{"formula": "gas-phase reaction WCl5(NHtBu) → WCl5 + NHtBu", "xc": "a collision-limit estimate on r2SCAN-D4//PBE0-D3(BJ)", "remark": "not checked against measurements; spin-orbit coupling is treated only roughly", "upper-limit estimate of log10(k_∞ / s⁻¹) at T = 200 °C": -3.7, "upper-limit estimate of log10(k_∞ / s⁻¹) at T = 300 °C": 0.4, "upper-limit estimate of log10(k_∞ / s⁻¹) at T = 400 °C": 3.2}
{"formula": "gas-phase reaction AsMe2(SiH3) → AsMe2 + SiH3", "xc": "a collision-limit estimate on ωB97M-V//PBE0-D3(BJ)", "remark": "not checked against measurements", "upper-limit estimate of log10(k_∞ / s⁻¹) at T = 200 °C": -10.9, "upper-limit estimate of log10(k_∞ / s⁻¹) at T = 300 °C": -5.8, "upper-limit estimate of log10(k_∞ / s⁻¹) at T = 400 °C": -2.3}
{"formula": "gas-phase reaction Ti(SiH3)(NMe2)3 → Ti(NMe2)3 + SiH3", "xc": "a collision-limit estimate on r2SCAN-D4//PBE0-D3(BJ)", "remark": "not checked against measurements", "upper-limit estimate of log10(k_∞ / s⁻¹) at T = 200 °C": -8.1, "upper-limit estimate of log10(k_∞ / s⁻¹) at T = 300 °C": -3.5, "upper-limit estimate of log10(k_∞ / s⁻¹) at T = 400 °C": -0.3}
{"formula": "the gas-phase reaction GeBr3 → GeBr2 + Br", "xc": "a collision-limit estimate on r2SCAN-D4//PBE0-D3(BJ)", "remark": "not checked against measurements", "upper-limit estimate of log10(k_∞ / s⁻¹) at T = 200 °C": -1.7, "upper-limit estimate of log10(k_∞ / s⁻¹) at T = 300 °C": 1.5, "upper-limit estimate of log10(k_∞ / s⁻¹) at T = 400 °C": 3.7}
{"formula": "gas-phase reaction SnCl3(NEtMe) → SnCl2(NEtMe) + Cl", "xc": "a collision-limit estimate on PBE0-D3(BJ)", "remark": "not checked against measurements", "upper-limit estimate of log10(k_∞ / s⁻¹) at T = 200 °C": -17.3, "upper-limit estimate of log10(k_∞ / s⁻¹) at T = 300 °C": -11.2, "upper-limit estimate of log10(k_∞ / s⁻¹) at T = 400 °C": -6.9}
{"formula": "gas-phase reaction Zr(NMe2)3(Me-amd) → Zr(NMe2)2(Me-amd) + NMe2", "case": "Me-amd: N,N'-dimethylacetamidinato", "xc": "a collision-limit estimate on r2SCAN-D4//PBE0-D3(BJ)", "remark": "not checked against measurements", "upper-limit estimate of log10(k_∞ / s⁻¹) at T = 200 °C": -15.9, "upper-limit estimate of log10(k_∞ / s⁻¹) at T = 300 °C": -9.7, "upper-limit estimate of log10(k_∞ / s⁻¹) at T = 400 °C": -5.3}
{"formula": "gas-phase reaction HfCl(OH)3 → Hf(OH)3 + Cl", "xc": "a collision-limit estimate on PBE0-D3(BJ)", "remark": "not checked against measurements", "upper-limit estimate of log10(k_∞ / s⁻¹) at T = 200 °C": -39.8, "upper-limit estimate of log10(k_∞ / s⁻¹) at T = 300 °C": -30.0, "upper-limit estimate of log10(k_∞ / s⁻¹) at T = 400 °C": -23.2}
{"formula": "gas-phase reaction Ge(SiH3)Cl3 → Ge(SiH3)Cl2 + Cl", "xc": "a collision-limit estimate on ωB97M(2)//PBE0-D3(BJ)", "remark": "not checked against measurements", "upper-limit estimate of log10(k_∞ / s⁻¹) at T = 200 °C": -24.5, "upper-limit estimate of log10(k_∞ / s⁻¹) at T = 300 °C": -17.2, "upper-limit estimate of log10(k_∞ / s⁻¹) at T = 400 °C": -12.0}